At the r2SCAN+rVV10 level, the reaction Me* → CH2* + H* (ligand's decomposition on a metal; following CH4 → Me* + H) on uncovered Pt(111) surface (1.07 nm² cell) (remark: its electronic state is in doubt) shows a d(C–H) at the TS (bond cleaved) of 1.53 angstrom and a lower bound on ν‡ (imaginary mode, absolute value) of 752 1/cm.